α-quartz SiO2, Cu_i-N_O, charge +2, spin 1, about C1 symmetry, nucleus: O with 2 Si at 1.68 Å and 1 Cu at 1.91 Å, 3.75 Å from the atom with the most spin / DD-PBE0 on HSE06 geometries / ¹⁷O hyperfine coupling (Axx + Ayy + Azz)/3 -10.7 MHz / oxygen-17 anisotropic hyperfine constant b, defined by A∥ = a + 2b -3.33 MHz / ¹⁷O quadrupolar coupling constant CQ 5.05 MHz / Voronoi spin population of the atom 0.029 electrons